HfSnPb₂O₆ (P4mm, #99) was studied in SCAN, where its hole effective mass (harmonic mean over directions) equals 0.679 m_0.
SnSrHf2O6 (P4/mmm) was studied in revPBE (remark: doubtful), where its hole effective mass (harmonic mean over directions) equals 1.944 m_0.
Within DFT-PBEsol, Al2PAs (R3m) is found to have a hole effective mass (harmonic mean over directions) of 0.281 m_0, a G_VRH of 42.52 GPa, a VRH-averaged elastic modulus E of 108.2 GPa, a C11 of 144.3 GPa and a C12 of 51.23 GPa.
Within RPBE, LiPdO6Cl (P312) (remark: doubtful) is found to have a hole effective mass (harmonic mean over directions) of 6.364 m_0.